Crystal & System & Method & Remark & Result \\
\hline
La segregated to the coincidence interface between Mo(001) and TiN(001) & one solute atom per 0.79 nm², matched at 8:9 surface cells, rotated by 45°, TiN strained by -0.7% and -0.7% & RPBE & the same calculation in r2SCAN missed its lab check; an idealized interface, with no sites tried inside the TiN & Rice-Wang ΔW_sep per solute, solute retained on the cleaved TiN surface (< 0 embrittling) 1.44 eV \\
P on an Al site at the Al-terminated θ-CuAl₂(001)/Ta-terminated WC-type TaN(0001) coincidence interface & one solute atom per 1.08 nm², matched at 3:15 surface cells, rotated by 15°, TaN strained by 0.1% and -3.7% & GGA-PBEsol & the same calculation in r2SCAN missed its lab check; an idealized interface, with no sites tried inside the TaN; may depend strongly on the coverage; the conductor would break within itself first; the fracture surfaces are metastable & Rice-Wang ΔW_sep per solute, solute retained on the cleaved TaN surface (< 0 embrittling) -1.73 eV \\